Computed values

With r²SCAN, we obtain for cubic Mn-Co compound MnCo7 in Im-3m a K_0 of 192 GPa. Calculations on rhombohedral manganese zirconium oxide (MnZrO3) in R3c with r²SCAN+U yield a K_0 of 176 GPa. Calculations on rhombohedral Y-Mg-Fe compound YMg2Fe9 in R-3m with r²SCAN yield a K_0 of 104 GPa. Calculations on tetragonal zinc indium tin phosphide (ZnIn2SnP4) in I-42m with r²SCAN yield a K_0 of 71 GPa. Calculations on orthorhombic vanadium cobalt boride (VCoB3) in Cmcm with r²SCAN yield a K_0 of 307 GPa. With r²SCAN, we obtain for cubic magnesium copper arsenide (MgCuAs) in F-43m a K_0 of 87 GPa. With r²SCAN, we obtain for tetragonal strontium gadolinium nickel oxide (SrGdNiO4) in I4mm a K_0 of 159 GPa. Calculations on 1T-GeS2 with r²SCAN+rVV10 yield a K_0 of 42 GPa. Measurements on GeS2 (amorphous) find a bulk modulus of 13.5 GPa.